α-cristobalite SiO2(101) with 4.9 single silanols per nm², band of the Si-O stretch of O bonded to Hf and Si (mixed with the antisymmetric Hf-O stretch of O bonded to Hf and Si; the lower in wavenumber of 2 such; one mode per cell) at the reacting site after the step Hf-O-H* + SiCl4 → Hf-O-SiCl3* + HCl (earlier: HfCl4 binds at O-H and loses Cl as HCl, then H2O replaces the grafted group's Cl with OH, releasing HCl (three times)), 1.6 nm² cell / PBEsol (remark: not checked against measurements; another conformer than in r2SCAN+rVV10; a dipole slope is far from the other methods'; the product may have lower forms) / IR band intensity per simulation cell (electric field along the surface normal) 640 km/mol
β-Si3N4(0001) surface terminated with 6.0 NH2 and 6.0 NH per nm², band of the symmetric N-H stretch of hydrogen-bonded NH2 bonded to Hf and Si (one mode per cell) at the reacting site before the step N-HfCl3* + N2H4 → N-HfCl2(NHNH2)* + HCl (earlier: HfCl4 binds at N-H and loses Cl as HCl), computational cell 1.5 nm² in area / PBEsol (remark: not checked against measurements; rough, from few k-points) / infrared band strength per cell, summed over the two in-plane axes 170 km/mol
Si(100)-(2×1) surface made up of H–Si–Si–NH2 dimers with all NH2 groups on one side of the row, band of the Hf-Cl stretch of Cl bonded to Hf (the lower in wavenumber of 2 such; one mode per cell) at the reacting site after the step N-H* + HfCl4 → N-HfCl3* + HCl, computational cell 1.2 nm² in area / PBEsol (remark: not checked against measurements; the product may have lower forms; less sure, as it couples to atoms that were held; rough, from few k-points) / infrared band strength per cell, summed over the two in-plane axes 25 km/mol
p(2×2)-O on Ru(0001) at a quarter monolayer in hcp hollows, band of the symmetric C-H stretch of CH3 bonded to Si (3 modes per cell) at the reacting site after the step SiMe3(NMe2) → SiMe3* + NMe2*, computational cell 1.0 nm² in area / r²SCAN+rVV10 (remark: not checked against measurements; the product may have lower forms) / IR band intensity per simulation cell (electric field along the surface normal) 4.3 km/mol